Computed values

- HfSnS<sub>3</sub>Se (space group Cm, monoclinic): DFT (PBE) calculated band gap 0.00 eV